Computed values

According to DFT-r2SCAN, a disordered solid solution of (SrxCa1−x)2CuO3 (x = 0.75) (Immm, No. 71) has a mean magnitude of ms(Cu) inside atomic spheres of 0.46 μB.
At the DFT-r2SCAN level, a disordered solid solution of La2MgRh0.25Ti0.75O6 (P2_1/c, No. 14) shows a mean magnitude of ms(Rh) inside atomic spheres of 0.53 μB.
At the DFT-r2SCAN level, a random alloy of LaSc0.75Pd0.25O3 (Pnma) shows a mean magnitude of ms(Pd) inside atomic spheres of 0.39 μB.
At the r2SCAN+U level, a disordered solid solution of NixFe1−xCO3 (x = 0.25) (R-3c, No. 167) shows a mean magnitude of ms(Fe) inside atomic spheres of 3.49 μB and a mean magnitude of ms(Ni) inside atomic spheres of 1.73 μB.
According to r2SCAN+U, a disordered solid solution of ZnxFe1−xV2O4 (x = 0.75) (I4_1/a, No. 88) has a mean magnitude of ms(Fe) inside atomic spheres of 3.33 μB and a mean magnitude of ms(V) inside atomic spheres of 1.50 μB.
According to r2SCAN+U, a random alloy of CaV0.5Al1.5O4 (Pnma) has a mean magnitude of ms(V) inside atomic spheres of 1.51 μB.
According to DFT-r2SCAN, a disordered solid solution of ZrxCr1−xO2 (x = 0.938) (P2_1/c, No. 14) has a mean magnitude of ms(Cr) inside atomic spheres of 1.67 μB.
At the r2SCAN+U level, a disordered solid solution of CaVxTi1−xO3 (x = 0.25) (Pnma, No. 62) shows a mean magnitude of ms(V) inside atomic spheres of 0.76 μB.
According to DFT-r2SCAN, a disordered solid solution of CrxMn1−xAu4 (x = 0.5) (I4/m, No. 87) has a mean magnitude of ms(Cr) inside atomic spheres of 3.76 μB and a mean magnitude of ms(Mn) inside atomic spheres of 4.30 μB.
According to DFT-r2SCAN, a disordered solid solution of FePt1−xPdx (x = 0.75) (P4/mmm, No. 123) has a mean magnitude of ms(Fe) inside atomic spheres of 3.28 μB, a mean magnitude of ms(Pd) inside atomic spheres of 0.38 μB and a mean magnitude of ms(Pt) inside atomic spheres of 0.44 μB.
At the DFT-r2SCAN level, a disordered solid solution of Sc(Ru1−xMnx)2 (x = 0.75) (P6_3/mmc, No. 194) shows a mean magnitude of ms(Sc) inside atomic spheres of 0.09 μB and a mean magnitude of ms(Mn) inside atomic spheres of 3.33 μB.
According to r2SCAN+U, a disordered solid solution of YCrxP1−xO4 (x = 0.5) (I4_122, No. 98) has a mean magnitude of ms(Cr) inside atomic spheres of 0.78 μB.